DFT results

HSE06 predicts that neutral Y on the In site in Y8CoIn3 [P63mc, #186] (24-atom cell) has a computed gap between filled and empty levels of 0.036 eV.
GAM predicts that substitutional Mn (site 1 of 2) in germanium [P43212, #96] (1 in 48) has a computed gap between filled and empty levels of 0.000 eV.